Calculated properties

Formula & Case & Theory & Remark & Result \\
\hline
breakdown of CHCCHCHC already adsorbed on iridium (111) into CCHCHC* and CH* & - & r2SCAN+rVV10//rev-vdW-DF2 & the same calculation in rev-vdW-DF2 missed its lab check; no saddle, as the path falls straight to the products & top of the proposed energy profile, referenced to the adsorbed reactant 0.95 eV \\
*CHOH → *COH + *H over Co(0001) & - & r2SCAN+rVV10//rev-vdW-DF2 & the same calculation in rev-vdW-DF2 missed its lab check; no saddle was found on the path & top of the proposed energy profile, referenced to the adsorbed reactant 0.19 eV \\
the reaction Mo(CH2CHCH2)Cp(CO)2* → MoCp(CO)2* + CH2CHCH2* on Mo(110) precovered with 1.7 (Cp) per nm² & 1.75 nm² cell & rev-vdW-DF2 & this method missed its lab check on clean surfaces' barriers; an adsorbed state may be short-lived; no saddle, as the path falls straight to the products & top of the proposed energy profile, referenced to the adsorbed reactant 0.05 eV \\
Si–O bond scission in adsorbed SiO on Ru(0001) with a Si precoverage of 15.7 × 10^14 cm⁻² & lateral cell area: 1.02 nm² & r2SCAN+rVV10//rev-vdW-DF2 & the same calculation in rev-vdW-DF2 missed its lab check on clean surfaces' barriers; the layer is metastable; a lower path, on which other bonds change too, may exist; no saddle was found on the path & top of the proposed energy profile, referenced to the adsorbed reactant 0.83 eV; proposed-path E$_{max}$ relative to infinitely separated product adsorbates 0.75 eV; apparent barrier along the proposed path, referenced to the gas-phase reactant -2.46 eV; E$_{max}$(covered) − E$_{max}$(clean) along the proposed path, each referenced to the gas 0.11 eV \\
reaction Ti(CH3C(CH2)CH3)CpCl2* → TiCpCl2* + CH3C(CH2)CH3* on Al-terminated γ-TiAl(110) & - & rev-vdW-DF2 & this method missed its lab check; no saddle, as the path falls straight to the products & top of the proposed energy profile, referenced to the adsorbed reactant 0.17 eV \\
the reaction AlCpI* → Al(Cp)* + I* on Al/Ni-terminated NiAl(110) & - & optB88-vdW//rev-vdW-DF2 & the same calculation in rev-vdW-DF2 missed its lab check; no saddle was found on the path & top of the proposed energy profile, referenced to the adsorbed reactant 0.00 eV \\
the reaction SiFI2* → SiFI* + I* on Ni-terminated δ-Ni2Si(100) (axes b < a < c) & - & optB88-vdW//rev-vdW-DF2 & the same calculation in rev-vdW-DF2 missed its lab check; no saddle, as the path falls straight to the products & top of the proposed energy profile, referenced to the adsorbed reactant 0.06 eV \\
*CF$_{2}$ → *CF + *F over W(110) & - & optB88-vdW//rev-vdW-DF2 & the same calculation in rev-vdW-DF2 missed its lab check; no saddle, as the path falls straight to the products; the top lies below the separated reactants or products & top of the proposed energy profile, referenced to the adsorbed reactant -0.05 eV \\
reaction Al(CH3CH(CH2)CH3)3* → Al(CH3CH(CH2)CH3)2* + CH3CH(CH2)CH3* on Al-terminated θ-CuAl2(001) & - & rev-vdW-DF2 & this method missed its lab check; no saddle, as the path falls straight to the products & top of the proposed energy profile, referenced to the adsorbed reactant 0.14 eV; apparent barrier along the proposed path, referenced to the gas-phase reactant -1.18 eV \\
reaction W((CH3)3CN)* → W* + (CH3)3CN* on Si-terminated tetragonal WSi2(112) & - & RPBE//rev-vdW-DF2 & no saddle was found on the path & top of the proposed energy profile, referenced to the adsorbed reactant 2.06 eV \\
Ta(NH)Cl$_{3}$* → Ta(HCl)NCl$_{2}$* on the N-terminated ε-TaN(10$\bar{1}$1) surface & - & optB88-vdW//rev-vdW-DF2 & the same calculation in rev-vdW-DF2 missed its lab check; no saddle, and the path may rise further & top of the proposed energy profile, referenced to the adsorbed reactant 1.87 eV \\
the reaction Al(CH3)3I* → Al(CH3)2I* + CH3* on Al/Sc-terminated Al3Sc(111) & - & rev-vdW-DF2 & this method missed its lab check; an adsorbate has partly split; no saddle, as the path falls straight to the products & top of the proposed energy profile, referenced to the adsorbed reactant 0.47 eV \\
elementary step SiI$_{3}$* + * → SiI$_{2}$* + I* on NiSi$_{2}$(111) with Si termination & - & RPBE//rev-vdW-DF2 & an earlier saddle may be higher; no saddle was found on the path; a reactant or product has no intact minimum & top of the proposed energy profile, referenced to the adsorbed reactant 0.32 eV \\
fragmentation of surface-bound Al(C$_{2}$H$_{5}$)$_{3}$ into surface-bound Al(C$_{2}$H$_{5}$)$_{2}$ and C$_{2}$H$_{5}$ on aluminum-terminated RuAl(100) with 14.9 predeposited aluminum atoms per square nanometer & lateral cell area: 1.07 nm² & RPBE//rev-vdW-DF2 & an adsorbed state may be short-lived; the layer is metastable; no saddle, as the path falls straight to the products; the top lies below the separated reactants or products & top of the proposed energy profile, referenced to the adsorbed reactant -0.02 eV \\
decomposition of adsorbed Co(CO)$_{2}$ to adsorbed Co(CO) and adsorbed CO on Co/Si-terminated CoSi(100) & - & rev-vdW-DF2 & this method missed its lab check; no saddle was found on the path & top of the proposed energy profile, referenced to the adsorbed reactant 0.38 eV \\
reaction Al(CH3CH(CH2)CH3)2(CH3)* → Al(CH3CH(CH2)CH3)2* + CH3* on Al-terminated Al3Ti(110) & - & rev-vdW-DF2 & this method missed its lab check; no saddle, as the path falls straight to the products; further bonds break past the saddle; the top lies below the separated reactants or products & top of the proposed energy profile, referenced to the adsorbed reactant -0.01 eV; apparent barrier along the proposed path, referenced to the gas-phase reactant -1.05 eV \\